Q: What does DFT (r2SCAN) give for AuBiSn in F-43m, #216?
A: The atomic volume is 27.2 Å³ per atom.

Q: What does r2SCAN+rVV10 give for MgCuGe in P4/nmm?
A: The atomic volume is 16.1 Å³ per atom.

Q: What does DFT (r2SCAN) give for H₄Hf₃Ni in P4/mmm, #123?
A: The atomic volume is 10.5 Å³ per atom.

Q: What does DFT (r2SCAN) give for cubic perovskite AgF₃Mg?
A: The atomic volume is 12.0 Å³ per atom.

Task: estimate the DFT (r2SCAN) result for CuLi₂NbS₄ in P3₁, #144.
Answer: atomic volume 24.8 Å³ per atom

Task: estimate the DFT (r2SCAN) result for Ti4NiH5 in I-4m2.
Answer: atomic volume 8.9 Å³ per atom

Q: What does DFT (r2SCAN) give for As₈O₁₁ in P1, #1?
A: The atomic volume is 17.4 Å³ per atom.

Q: What does DFT (r2SCAN) give for ordered In₀.₅Al₀.₅O in Pbca, #61?
A: The atomic volume is 15.3 Å³ per atom.